[PBEsol + Boltzmann transport with a constant relaxation time] Ni2SbTe2 [P63/mmc, #194], r2SCAN lattice parameters and atomic positions (remark: the same calculation in r2SCAN missed its lab check on Hall coefficients for a constant mean free path; without dispersion, so weakly bound layers or chains may lie too far apart; a component's sign depends on the scattering that is assumed; so anisotropic that a polycrystal's value can lie far from the mean): low-field ordinary Hall constant at 295 K for a field applied along the a direction (positive if hole-like) = 0.713 ×10⁻¹⁰ m³/C, low-field ordinary Hall coefficient R_H at 295 K for B ∥ c = 5.49 ×10⁻¹⁰ m³/C, orientationally averaged weak-field ordinary Hall coefficient at 295 K = 2.30 ×10⁻¹⁰ m³/C